DFT results

SnSi3C2Ge2 (space group #156)
functional: rev-vdW-DF2
density of states within about 0.2 eV of the Fermi level: 0.201 states/eV per atom